First-principles data

When the cobalt nickel zinc oxide CoNiZn8O10 [Cm] is calculated with r²SCAN, the net magnetic moment is 0.05 μB/atom.

We ran PBEsol on V2Si3Ge [Amm2] (on the lattice of W2Si3Ge) and found that its density of states within about 0.2 eV of the Fermi level is 0.449 states/eV per atom.

When the barium strontium tin oxide Ba2SrSn3O9 [P4/mmm] is calculated with vdW-DF-cx (remark: doubtful: the gap is so narrow that the bands may be inverted), the hole mass (harmonic mean over directions) is 1.093 m_e.

When hexagonal boron nitride (+1.2% biaxial strain in the (0001) plane) is calculated with PBE, the calculated band gap is 3.47 eV. When unstrained BN (hexagonal, P63/mmc) is measured, the band gap is 6.4 eV (approximate).

We ran PBEsol on KBeSb [P63/mmc] and found that its density is 3.470 g/cm³, its mean distance to the nearest neighbour is 2.815 Å, its lattice constant a is 4.193 Å, its lattice constant c is 10.68 Å and its mean distance from the K site to its 14 nearest neighbours is 3.688 Å.

We ran PBE+D3(BJ) on In4Te2SeS [I-4m2] (remark: doubtful: it includes the strain energy of another functional's geometry) and found that its formation energy is -0.37 eV/atom.

We ran PBEsol on potassium chromite [C2/m] and found that its largest spin moment on one atom is 2.340 μB.

When LiCuFeF6 [P42nm] is calculated with PBE+U, the volume is 11.4 Å³/atom.